Simulation summary

According to LAK on r²SCAN geometries, an In atom (with a share of the trapped electrons; neighbours O at 2.02, 2.21 and 2.32 Å; nearest metal Zn at 2.43 Å; 2.98 Å from the defect) at an O vacancy holding one H (charge -1; as H on metal; the missing O was bonded to 3 In and 1 Ga; nearest metals Ga at 1.9 Å, In at 2.6 Å, In at 2.7 Å, In at 3.1 Å and Ga at 3.2 Å) in InGaZnO4 in a low-density amorphous state at 5.53 g/cm³ (remark: such values missed their lab check, which had only other elements; a learned potential made the glass; metals trap two of the electrons, and in HSE06 such forms are almost never as stable as charge +1; includes a lasting rearrangement of the glass) has a ¹¹⁵In NQCC (C_Q) of -579 MHz and an EFG asymmetry parameter η of 0.17.

According to r²SCAN+rVV10//rev-vdW-DF2, loss of one H atom from adsorbed C2H5 to the surface, forming C2H4* and H*, on Si-terminated MoSi2(112) in the tetragonal phase (remark: not checked against measurements) has a ΔEr (each adsorbed species calculated separately) of 0.23 eV.